DFT results

- TiN (titanium mononitride) (space group Fm-3m), dissolved Ca, chemical potentials bounded by the elemental phases or spontaneous vacancy formation, competing compounds not considered: RPBE on r2SCAN geometries (remark: the same calculation in r2SCAN missed its lab check) activation energy for Ti-vacancy-mediated diffusion at equilibrium under Ti-rich conditions, referenced to the most stable site 5.09 eV, N-rich equilibrium activation enthalpy of diffusion via V_Ti, with its most stable site as the zero of energy 3.33 eV
- TiSi (titanium monosilicide) (space group Pnma), dissolved Pd, chemical potentials bounded by the elemental phases or spontaneous vacancy formation, competing compounds not considered: RPBE on r2SCAN geometries (remark: the same calculation in r2SCAN missed its lab check) activation energy for Ti-vacancy-mediated diffusion at equilibrium under Ti-rich conditions, referenced to the most stable site 7.92 eV, Si-rich equilibrium activation enthalpy of diffusion via V_Ti, with its most stable site as the zero of energy 4.26 eV